Computed values

TiMoN (P21/c); DFT (PBEsol); crystal density: 7.362 g/cc; average distance from each atom to its closest neighbor: 2.024 Å; unit-cell edge length a: 4.973 Å; lattice parameter b: 5.948 Å; c: 5.060 Å; conventional unit-cell parameter β: 108.0 °
Al2HgSn (Cm, #8); DFT (PBEsol); crystal density: 7.410 g/cc; average distance from each atom to its closest neighbor: 2.814 Å; unit-cell edge length a: 5.607 Å; lattice parameter b: 3.137 Å; c: 9.510 Å; conventional unit-cell parameter β: 90.64 °